- Sn₂Ag₂Ni₃Au in Pmm2: SevenNet-l3i5 (machine-learned potential) polycrystalline shear modulus in the Voigt-Reuss-Hill approximation 22.33 GPa, modulus of elasticity (Hill average) 63.27 GPa, VRH Poisson's ratio 0.417, polycrystalline longitudinal sound velocity 3.819 km s⁻¹, S-wave velocity of the polycrystalline material 1.442 km s⁻¹, Debye temperature (elastic) 193.4 K
- BaSrSbCl in P4/mmm: DFT (PBEsol) polycrystalline shear modulus in the Voigt-Reuss-Hill approximation 17.61 GPa, modulus of elasticity (Hill average) 44.43 GPa, c11 53.09 GPa, c12 30.05 GPa, c13 6.55 GPa, c33 87.44 GPa
- TiAl₂BaO₆ in P4/mmm: MACE-MPA-0 (machine-learned potential) polycrystalline shear modulus in the Voigt-Reuss-Hill approximation 81.09 GPa, modulus of elasticity (Hill average) 210.1 GPa, c11 279.5 GPa, c12 154.0 GPa, c13 96.03 GPa, c33 292.2 GPa
- Hg₃STe₂ in P3m1: DFT (PBEsol) (remark: doubtful) polycrystalline shear modulus in the Voigt-Reuss-Hill approximation 12.18 GPa, modulus of elasticity (Hill average) 33.48 GPa, c11 62.64 GPa, c12 36.11 GPa, c13 31.34 GPa, c33 76.39 GPa
- HgZnSe2 in P3m1: Stillinger-Weber (force field) polycrystalline shear modulus in the Voigt-Reuss-Hill approximation 22.48 GPa, modulus of elasticity (Hill average) 59.83 GPa, c11 100.4 GPa, c12 47.18 GPa, c13 38.57 GPa, c33 84.34 GPa
- NbTaNa₂O₆ in R3: DFT (PBE) polycrystalline shear modulus in the Voigt-Reuss-Hill approximation 55.28 GPa, modulus of elasticity (Hill average) 142.4 GPa, c11 208.6 GPa, c12 68.50 GPa, c13 64.42 GPa
- ZnTe in F4̄3m: r2SCAN meta-GGA polycrystalline shear modulus in the Voigt-Reuss-Hill approximation 25.95 GPa, modulus of elasticity (Hill average) 66.42 GPa, c11 72.75 GPa, c12 39.00 GPa, c44 34.63 GPa; vs experiment: shear modulus = 23.5 GPa, Young's modulus = 61.1 GPa, C11 = 71.3 GPa (300 K), C12 = 40.78 GPa (cubic, single crystal, 298 K, constant E), C44 = 31.15 GPa (cubic, single crystal, 298 K, constant E)
- NbScSr₄S₈ in C2/m: MACE-MPA-0 (machine-learned potential) polycrystalline shear modulus in the Voigt-Reuss-Hill approximation 24.28 GPa, modulus of elasticity (Hill average) 63.45 GPa
- LiMgAlF6 in P-31c: SevenNet-0 (machine-learned potential) polycrystalline shear modulus in the Voigt-Reuss-Hill approximation 48.77 GPa, modulus of elasticity (Hill average) 121.5 GPa, c11 140.0 GPa, c12 48.84 GPa, c13 52.32 GPa, c33 130.0 GPa
- MgHgO2 in P3m1: r2SCAN+D4 (remark: doubtful: the result may have an error that comes from the set-up or the analysis) polycrystalline shear modulus in the Voigt-Reuss-Hill approximation 12.96 GPa, modulus of elasticity (Hill average) 38.02 GPa, c11 242.1 GPa, c12 198.2 GPa, c13 148.9 GPa, c33 254.0 GPa
- AlGaAsSb in P3m1: PW91 (remark: doubtful) polycrystalline shear modulus in the Voigt-Reuss-Hill approximation 29.19 GPa, modulus of elasticity (Hill average) 73.89 GPa, c11 90.68 GPa, c12 38.47 GPa, c13 24.09 GPa, c33 119.3 GPa
- B20 CoGe: SevenNet-0 (machine-learned potential) polycrystalline shear modulus in the Voigt-Reuss-Hill approximation 43.84 GPa, modulus of elasticity (Hill average) 120.7 GPa, c11 203.0 GPa, c12 143.2 GPa, c44 56.61 GPa
- beta-Sn₃N₄ in P6₃/m: PET-OMat-S (machine-learned potential) polycrystalline shear modulus in the Voigt-Reuss-Hill approximation 29.66 GPa, modulus of elasticity (Hill average) 81.61 GPa, c11 148.2 GPa, c12 99.39 GPa, c13 64.47 GPa, c33 240.3 GPa; vs experiment: Sn3N4 (γ, spinel, Fd-3m): shear modulus = 64 GPa (nanoindentation)
- NbVN₂ in P3̄m1: MACE-MPA-0 (machine-learned potential) polycrystalline shear modulus in the Voigt-Reuss-Hill approximation 142.5 GPa, modulus of elasticity (Hill average) 371.7 GPa, c11 517.6 GPa, c12 232.6 GPa, c13 197.2 GPa, c33 564.8 GPa
- GaBP₂ in P4̄m2: DFT (PBEsol) polycrystalline shear modulus in the Voigt-Reuss-Hill approximation 83.95 GPa, modulus of elasticity (Hill average) 203.3 GPa, c11 233.9 GPa, c12 35.12 GPa, c13 72.47 GPa
- TaZrN₂ in P3̄m1: MACE-MPA-0 (machine-learned potential) polycrystalline shear modulus in the Voigt-Reuss-Hill approximation 121.4 GPa, modulus of elasticity (Hill average) 320.4 GPa, c11 476.4 GPa, c12 189.1 GPa, c13 208.8 GPa, c33 491.3 GPa